crystal	symmetry	functional	result
VMn3O8	R-3m, rhombohedral	PBE+D3(BJ)	N(E) within ~0.4 eV of EF 0.311 states/eV per atom; degree of spin polarisation around EF 32.82 %; largest local spin magnetic moment μ_spin 2.886 μ_B
Si3Ge3N8	R-3m, rhombohedral	MACE-MPA-0 (machine-learned potential)	formation energy -0.53 eV per atom
K3NaTeSeO8	P3m1, trigonal	GGA-PBEsol	formation energy -1.42 eV per atom
HfZrSi2O8	I-4m2, tetragonal	GGA-PBE	lattice parameter a 6.661 Å; c-axis lattice parameter 6.018 Å